With r2SCAN+rVV10, we obtain for RbPaO3 in Fd-3m a formation energy of -3.3 eV/atom.

With r2SCAN+rVV10, we obtain for EuCu2Te2 in P-3m1 a formation energy of -0.8 eV/atom.

Calculations on Pt2AuGa in P4/nmm with r²SCAN yield a formation energy of -0.4 eV/atom.

With PBE, we obtain for LaIr2B2 in Fddd a density of 11.70 g/cm³, an energy above competing phases of -50 meV/atom, a cohesive energy of 7.03 eV/atom and a states at Fermi level of 0.44 per eV per atom.

Calculations on a crystal of CdTe grown under hydrogen at 10^0 bar, anion share 0.2 and a temperature of 800 °C, with phosphorus doping of 10^16.65 per cm³ with our DFT code (r2SCAN) (remark: in holes, at the solubility limit) yield a log10 of the doping limit per cm³ of 19.59.

Calculations on Y2O2(SeO3) in P21/m with HSE06 yield a calculated least direct gap of 5.72 eV.

Calculations on CsAl7 in R-3m with PBE yield a formation energy of 0.1 eV/atom.

Calculations on Sn-doped Al42Ga6N48 under +1.5% strain with our DFT code (r2SCAN, Freysoldt) yield a (+/−) depth of 0.474 eV, a correlation energy U of -0.210 eV and an optical ionisation energy of 1.63 eV.

With r2SCAN+rVV10, we obtain for the (130) surface of ZrSi2 in Cmcm a surface energy of 1.8 J/m2.

Calculations on the Si–Si dimer with H3C– on the left atom and –CH3 on the right under −0.5% applied strain with Quantum ESPRESSO (PBE, equivalent core) yield a Si 2p shift of the right atom of 0.38 eV.

With r²SCAN, we obtain for SiO2: α-quartz with 1 O and 1 P added, and 1 Si removed, in charge state +1, structure b118a6 an energy from the start of -0.30 eV.

Calculations on Ba2InSbTe5 in Cmc2_1 with r2SCAN+rVV10 yield a calculated band gap of 0.9 eV.

With r²SCAN, we obtain for Ba6Nb2O11 in Cm a formation energy of -3.0 eV/atom.

With r²SCAN, we obtain for GaHf11N12 in P3m1 a density of 12.67 g/cm³, a cohesive energy of 7.20 eV/atom and a states at Fermi level of 0.147 per eV per atom.

When Ti5Si3 (P63/mcm) is measured, the density is 4.376 g/cm³ (Mn5Si3 type, X-ray). With r²SCAN, we obtain for Ti5Si3 in P63/mcm a density of 4.38 g/cm³, an energy above competing phases of -37 meV/atom, a cohesive energy of 5.48 eV/atom and a states at Fermi level of 0.49 per eV per atom.

With r2SCAN+rVV10, we obtain for CsCuZrBr6 in P1 a formation energy of -1.5 eV/atom.